First-principles data

According to r2SCAN+U, CoMoO3(SeO3)·H2O (P-1) has a CBM effective mass of 16.00 m₀.

According to r2SCAN+rVV10, C8H12FeN2O4S (Pmc21) has a CBM effective mass of 27.00 m₀.